Simulation summary

crystal, symmetry, theory, remark, result, observed
M'-YTaO4, P2/c, PBE, without LO-TO splitting, highest optical phonon frequency at Γ 786 cm⁻¹, "highest zone-centre phonon = 818 cm⁻¹ (M' (modified monoclinic), powder, Raman-active modes only, Raman spectroscopy)"
Na2NbNO6, R32, PBEsol, -, average volume per atom 14.3 Å³ per atom, -